Simulation summary

compound & space group & system & theory & computed minimum vertical band gap [eV] \\
\hline
LiYSe2 & P4/mmm & on the lattice of LiYS2 & HSE06 & 0.756 \\
InB$_4$N$_3$P$_2$ & Imm2 & - & vdW-DF-cx & 0.968 \\